## a single Au adatom on Si(111), with one CH3 on each top Si atom, unreacted with the surface
rev-vdW-DF2 results
remark: the same calculation in r2SCAN+rVV10 missed its lab check; may include a change of the surface itself
E$_{b}$ = E$_{slab}$ + E$_{atom}$ − E$_{slab}$+atom: 0.43 eV

## Mo adatom on Rh(111), unreacted with the surface
DFT (PBEsol) results
remark: the same calculation in r2SCAN+rVV10 missed its lab check
E$_{b}$ = E$_{slab}$ + E$_{atom}$ − E$_{slab}$+atom: 5.67 eV

## In monomer on monolayer WSe$_{2}$, unreacted with the surface
HSE06+D3(BJ)//r2SCAN+rVV10 results
remark: the same calculation in r2SCAN+rVV10 missed its lab check
E$_{b}$ = E$_{slab}$ + E$_{atom}$ − E$_{slab}$+atom: 1.10 eV

## single Sb adatom on NH-covered TiN(111) (θ_NH = 1 ML, occupying the next N layer's sites), unreacted with the surface
DFT (PBEsol) results
remark: the same calculation in r2SCAN+rVV10 missed its lab check; an idealized termination
E$_{b}$ = E$_{slab}$ + E$_{atom}$ − E$_{slab}$+atom: 0.36 eV